Calculated properties

LAK on r²SCAN geometries gives an O vacancy (charge +1; the missing O was bonded to 3 In and 1 Ga; nearest metals In at 1.9 Å, In at 2.3 Å, In at 2.5 Å, Ga at 2.8 Å and In at 3.8 Å) in amorphous multicomponent oxide with In, Ga and Zn cations in a mole ratio of 3:2:1 (remark: not checked against measurements; a learned potential made the glass; it may ionize in a larger cell; this form is never the stable one in HSE06) a standard deviation of the complete electron paramagnetic resonance line shape from hyperfine coupling to indium, gallium and hydrogen nuclei of 246.2 mT, an rms width of the whole ESR spectrum from In, Ga and H hyperfine coupling with the dominant nucleus omitted of 61.5 mT and a spin delocalization (participation ratio, fraction of the ~170-atom cell) of 0.062. DFT (r2SCAN) gives an O vacancy holding one H (charge 0; as H on metal; the missing O was bonded to 1 In and 2 Zn; nearest metals Zn at 1.3 Å, Zn at 2.1 Å, In at 2.1 Å, Ga at 3.1 Å and Zn at 3.7 Å) in amorphous InGaZnO4 of low density (5.53 g/cm³) (remark: not checked against measurements; a learned potential made the glass; it may ionize in a larger cell; this form is never the stable one in HSE06) a standard deviation of the complete electron paramagnetic resonance line shape from hyperfine coupling to indium, gallium and hydrogen nuclei of 412.0 mT, an rms width of the whole ESR spectrum from In, Ga and H hyperfine coupling with the dominant nucleus omitted of 38.4 mT and a spin delocalization (participation ratio, fraction of the ~170-atom cell) of 0.048. DFT (r2SCAN) gives an O vacancy (charge +1) in amorphous multicomponent oxide with In, Ga and Zn cations in a mole ratio of 2:1:3 (remark: not checked against measurements; a learned potential made the glass; such forms are almost never the stable ones; most sites may ionize in a larger cell; some sites aren't minima in HSE06) a standard deviation of the full EPR spectrum due to In, Ga and H hyperfine coupling, averaged over 17 sites of 236.2 mT, a narrowest overall EPR linewidth (standard deviation) from In, Ga and H hyperfine interactions across 17 sites of 38.9 mT, a largest overall EPR linewidth (standard deviation) from In, Ga and H hyperfine interactions across 17 sites of 487.4 mT and a 1σ scatter over 17 sites in the square root of the second central moment of the full ESR spectrum from In, Ga and H hyperfine splittings of 147.1 mT. DFT (r2SCAN) gives an O vacancy (charge +1; the missing O was bonded to 2 In and 1 Ga; nearest metals Ga at 1.9 Å, In at 2.7 Å, Ga at 3.0 Å, Ga at 3.2 Å and In at 3.2 Å) in non-crystalline In-Ga oxide of metal composition In:Ga = 1:2 (remark: not checked against measurements; a learned potential made the glass; it may ionize in a larger cell; this form is never the stable one in HSE06) a standard deviation of the complete electron paramagnetic resonance line shape from hyperfine coupling to indium, gallium and hydrogen nuclei of 155.2 mT, an rms width of the whole ESR spectrum from In, Ga and H hyperfine coupling with the dominant nucleus omitted of 25.4 mT and a spin delocalization (participation ratio, fraction of the ~180-atom cell) of 0.021.